When a neutral In vacancy (site 2 of 2) in Y3Sc3In2N8 (Pm) (32-atom cell) is calculated with r2SCAN, the mean radial shift ⟨Δr⟩ of the defect's first neighbours (negative if inward) is 0.132 angstrom and the largest atomic shift in the host crystal is 0.167 angstrom.